Computed values

Crystal	Space group	Theory	Volume [Å3/atom]
Tl2CdGeSe4	I-42m	DFT-LDA	25